First-principles data

Task: estimate the PBEsol result for CuSnO2 [P4/nmm].
Answer: mean density of states in a window of roughly ±0.2 eV centred on E$_{F}$ 0.373 states/eV per atom